bare W(110) slab, surface W atom (bonded to 10 W, and to N of the adsorbate; 0.1 Å above the adsorbate-free surface's top heavy atom) beside intact adsorbed aniline, adsorbed at an areal density of 0.88/nm² | RPBE ΔSCF on r2SCAN+rVV10 geometries (remark: its lab check passed, but had no case like this) | W 4f7/2 core-level binding energy (CLBE, Fermi-level reference, aligned to one measured peak) 31.33 eV | W 4f7/2 chemical shift referenced to the substrate's own W 4f7/2 line -0.06 eV